The etch step *YF + *O + HF(g) + HF(g) → *YF-F + *O-H + HF(g) (HF splitting its H-F bond over YF and O, with a second HF as the proton's relay) on fluorinated bixbyite Y2O3(111) slab with a bridging F surface density of 3.1 nm⁻² (at a site with one Y that starts bonded to O at 2.21, O at 2.27, O at 2.30, O at 2.32, O at 2.34 and F at 2.40 Å, 1.94 nm² cell) was studied in HSE06-D3(BJ)//r²SCAN+rVV10, where its calculated E_g of the thin slab before reaction, surface states included equals 5.15 eV, its vacuum-aligned HOMO level of the starting slab equals -6.79 eV, its E_LUMO − E_vac of the slab before reaction equals -1.63 eV, its calculated thin-slab band gap including surface states after the reaction step and removal of any gaseous product equals 5.19 eV, its E_HOMO − E_vac of the slab (after the step, any gaseous product desorbed) equals -7.04 eV and its vacuum-aligned lowest unoccupied level of the product slab, free of gaseous products equals -1.84 eV. Within HSE06 on r²SCAN+rVV10 geometries, polar orthorhombic (Pca21) HfO2 with La on 9.38% of the cation sites and V on 9.38% of the cation sites (stress-free, one quasi-random Hf26La3V3O64 cell, lowest unconstrained path found for polarization reversal in 32 formula units) (remark: the polar phase is strongly distorted) is found to have a calculated energy gap (at the transition state) of 3.35 eV. Within GGA-PBEsol, the band of the antisymmetric N-H stretch of NH2 bonded to Si (one mode per cell) at the reacting site before the step N-H* + N-Hf(NH2)3* → (N)2Hf(NH2)2* + NH3 (earlier: HfCl4 binds at N-H and loses Cl as HCl, then NH3 replaces the grafted group's Cl with NH2, releasing HCl (three times)) on β-Si3N4(0001) with 6.0 NH2/nm² and 6.0 NH/nm² (computational cell 1.5 nm² in area) (remark: not checked against measurements) is found to have an IR intensity per cell with the field normal to the surface of 1.2 km/mol. monoclinic Hf0.5Zr0.5O2, space group P21/c, with Mg on 6.25% and W on 6.25% of cation sites (stress-free, Hf14Zr14Mg2W2O64 SQS supercell, one configuration) was studied in HSE06 on r²SCAN+rVV10 geometries (remark: not checked against measurements), where its energy referenced to the polar Pca21 structure equals -58.8 meV per formula unit. The ligand transfer F* + HCl → Cl* + HF, which hands Cl to a top In atom (originally bonded to 6 F) on InF3(01-12) (1.17 nm² cell) was studied in RPBE//r²SCAN+rVV10 (remark: not checked against measurements), where its energy of the deepest minimum found relative to the separated reactants equals -0.91 eV and its reaction energy from the most stable bound state found to the separated products equals 0.70 eV. Within ωB97X-D3(BJ), gaseous ScCl2(NHtBu) (name: (tert-butylamido)dichloroscandium) is found to have a zero-point energy of 3.833 eV. Within PBEsol on HSE06 geometries, a complex of Si-site Al and Si-site Be in 4H-SiC (4H polytype, charge 0, spin 1/2, on the hexagonal site of Si and the quasi-cubic site of Si, about Cs symmetry, nucleus: C with 1 Be at 1.74 Å, 2 Si at 1.85 Å and 1 Al at 2.08 Å, 3.05 Å from the atom with the most spin) (remark: the ground state is unsure; a mean over unlike nuclei or directions; may be spin-contaminated; rough, as it's sensitive to the k-mesh) is found to have an A_iso(¹³C) of 4.27 MHz and a b(¹³C) (where A∥ = a + 2b) of -3.63 MHz. A Ga atom (neighbours O at 1.91, 1.91, 1.95, 1.96, 1.98 and 2.29 Å; nearest metal Ga at 2.88 Å; 2.48 Å from the defect) at interstitial H (charge +1; as a hydroxyl; nearest metals Ga at 2.4 Å, Ga at 2.5 Å, Ga at 2.5 Å, Ga at 2.6 Å and Ga at 3.0 Å) in amorphous Ga2O3 (a-Ga2O3) was studied in HSE06 on r²SCAN geometries (remark: such values missed their lab check; a learned potential made the glass), where its C_Q(⁷¹Ga) equals 11.8 MHz and its electric field gradient asymmetry parameter equals 0.68.